First-principles data

[PBEsol (partly with r2SCAN force constants) + T-matrix and Boltzmann transport] 3C-SiC in F-43m, Ga on C's site, charge -1, no free-carrier scattering, 1e20 defects/cm³ (remark: the same calculation in r2SCAN missed its lab check on dopants that give free carriers; the defect's scattering is probably a little low; may not be converged in the phonon mesh): lattice thermal conductivity at 300 K with defect scattering from force-constant changes only = 266 W/m·K